formula	symmetry	case	functional	remark	electron effective mass [electron masses]
RbSbSeTe	R3m	on the lattice of KSbSeTe	r²SCAN	-	0.17
CdSr2H6	#164	-	mBEEF	-	0.37
AuGaSTe	Cc	-	r²SCAN	-	0.34
GeSi13	#8	-	GLLB-SC	doubtful	0.27
ZnNa2Br2I2	#1	-	r²SCAN	-	0.38
C3H9ClSi	P21/m	-	HSE06+D3	-	0.55
Mg2SeS	#115	-2% uniaxial strain along [100]	mBEEF	-	0.30
AlGa6PSb6	#44	-2% biaxial strain in the (001) plane	r²SCAN+rVV10	doubtful	0.28